r2SCAN0 gives O6SbSrV in P1 a median optical transition energy E_med of 9.180 eV.

As measured, unstrained In2Ge2O7 (C2/m) has a band gap of 4.43 eV. PBE0-1/3 predicts that monoclinic indium digermanate (-1.2% biaxial strain in the (100) plane) has a calculated direct band gap of 5.553 eV.

r2SCAN predicts that Ag3LaYZn in Cm (-1% biaxial strain in the (100) plane) has a longest Zn bond length in the first coordination shell of 2.810 Å and a strain along the (100) plane normal of 1.168 %.

HSE06 gives Mg2NY6 in Fm-3m (-2.4% biaxial strain in the (001) plane) a density of states N(E) averaged over approximately EF ± 0.2 eV of 0.559 states/eV per atom, a strain energy Es of 10.31 meV per atom and an average in-plane stress (σxx + σyy)/2 (tensile > 0) of -2.669 GPa.

HISS predicts that C6H8S4 in P1 (at 4 GPa) has a calculated bandgap energy of 3.34 eV.

PBEsol predicts that Na2HCl in P4/mmm has a threshold energy for strong absorption (10 per micrometer) of 4.134 eV, a reflectance (589 nm) of 8.059 %, a 589 nm refractive index of 1.793, an imaginary part of the refractive index at 589 nm of 0.000, a 193 nm refractive index of 1.380 and an imaginary part of the refractive index at 193 nm of 0.956.

PET-OMat-S (machine-learned potential) gives BIr6Ti2 in Fm-3m an atomic volume of 14.0 Å3/atom.

LDA predicts that AgCuGa2SeTe3 in Pc (remark: doubtful: it includes the strain energy of another functional's geometry) has a total energy with respect to the P1 configuration with 67% unlike-atom pairs of 29.44 meV per atom.